Computed values

α-cristobalite SiO2(101) surface with 4.9 single silanol groups per nm², band of the free O-H stretch of weakly hydrogen-bonded OH2 bonded to Y (one mode per cell) at the reacting site after the step Y-O-H* + HfCl4 → Y-O-HfCl3* + HCl (earlier: YCp3 binds at O-H and loses Cp as CpH, then H2O replaces the grafted group's Cp with OH, releasing CpH (twice)), 1.6 nm² cell | GGA-PBEsol (remark: such values missed their lab check in r2SCAN+rVV10; another conformer than in r2SCAN+rVV10; one OH had gained or lost an atom beforehand, which the equation doesn't show; the product may have lower forms) | band position (harmonic approximation) 3429 cm⁻¹